With RS-DDH, we obtain for a substitutional Sn impurity at the Mn site (Sn_Mn) in Li2MnBr5 (space group Cm) (1 out of 4) (remark: doubtful: the moment doesn't fit the electron count, so bands are partly filled on this k-mesh) a computed width of the largest electronic gap close to EF of 1.510 eV, a computed energy of the lowest unoccupied state relative to the highest occupied state of 0.000 eV, a total magnetization of the cell of 4 Bohr magnetons and a highest spin magnetic moment among all atomic sites of 4.344 Bohr magnetons. With HISS, we obtain for the (100) surface of AgCd2AlSe4 (space group I-42m) (15.0 Å film) a computed lowest direct band-gap energy E_dir of 2.241 eV. Calculations on Au3Cu2Zn3 (space group P-62m) with rev-vdW-DF2 yield a density of states within about 0.4 eV of the Fermi energy of 0.302 states/eV per atom. With DFT (PBEsol), we obtain for a (10-10)-oriented film of Sc3Pt2 (~12 Å thick, outermost Pt replaced by Pd) an electron work function of 3.8 eV. With PET-OMat-S (machine-learned potential), we obtain for VNbO4 (space group I4_1/a) a mean atomic volume of 11 Å3/atom. Calculations on the (11-20) YPdAs surface (space group P6_3mc) (t_film = 8.6 Å) with DFT (r2SCAN) yield an average nearest-neighbour interatomic distance of 2.598 Å, a film thickness (nucleus to nucleus) of 6.722 Å and a smallest interatomic separation of 2.422 Å. Calculations on ZnCd5S2SeTe3 (space group Cm) with DFT (r2SCAN) yield an enthalpy of formation of -0.6 eV/atom. With TASK, we obtain for a neutral Zr-on-Pb antisite in PbAl2ZrO6 (space group R3) (70-atom cell) a total magnetization of the cell of 1.991 Bohr magnetons and a highest spin magnetic moment among all atomic sites of 0.815 Bohr magnetons. Calculations on a substitutional Nb impurity at the Ge site (Nb_Ge) in CdGeP2 chalcopyrite (1 out of 8) with PET-OMat-S (machine-learned potential) yield a substitutional energy of 0.2 eV. Calculations on TaCrP (space group P-62m) with PET-OMat-S (machine-learned potential) yield a c44 of 141.2 GPa, a polycrystalline Poisson's ratio ν (Hill average) of 0.276, a longitudinal sound velocity vl (polycrystalline) of 6.127 km/s, a S-wave velocity of the polycrystalline material of 3.410 km/s and a θD from elastic constants of 477.8 K. With hybrid DFT (HSE06), we obtain for a substitutional Hf impurity at the Ca site (Hf_Ca) in Sr5Ca2 (space group C2/m) (1 out of 8) a substitutional energy of 3.0 eV. Calculations on a substitutional Ge impurity at the Bi site (Ge_Bi) (site 2 of 5) in Bi5SbS4Te5 (space group Cm) (10% Ge substitution) with HSE06+D3(BJ) yield a computed width of the largest electronic gap close to EF of 0.586 eV and a computed energy of the lowest unoccupied state relative to the highest occupied state of 0.000 eV. Calculations on a substitutional Sb impurity at the Si site (Sb_Si) (next to 3 Co and 1 Ni) in Hf2CoNiSi2 (space group R3m) (1 out of 8) with DFT (r2SCAN) yield a lattice parameter a of 4.103 Å, a unit-cell parameter c of 20.05 Å, an average bond length at the dopant site (4 nearest neighbors) of 2.568 Å and a relative change in volume per atom of 1.994 %. With hybrid DFT (HSE06), we obtain for a substitutional As impurity at the N site (As_N) (site 1 of 4) in In6GaN7 (space group I-4m2) (7.14% As substitution) a computed energy of the lowest unoccupied state relative to the highest occupied state of 0.104 eV. With hybrid DFT (HSE06), we obtain for the (100) In4GeS3 surface (space group Pmmn) (t_film = 13.9 Å) a computed energy band gap of 0.0 eV. Calculations on CsLiMgS2 (space group C2/m) with M11 yield a computed width of the largest electronic gap close to EF of 8.653 eV and a computed energy of the lowest unoccupied state relative to the highest occupied state of 8.653 eV.